First-principles data

Within HSE06 hybrid DFT, Na2PdH2 (sodium palladium hydride) [I4/mmm] (r2SCAN structure) is found to have a Fermi velocity averaged over the Fermi surface of 4.84 ×10⁵ m/s. Within r²SCAN+rVV10, the reaction O-H* + Hf(NMe2)4 → O-Hf(NMe2)3* + HNMe2 (first ligand exchange) on hydroxylated MgO (111) surface carrying 13.1 bridging OH per square nanometre (0.91 nm² cell) (remark: this method missed its lab check on barriers; crowded by its periodic images; includes a rearrangement after desorption) is found to have a maximum uphill energy along the full pathway through desorption, from any state to any later one of 0.35 eV.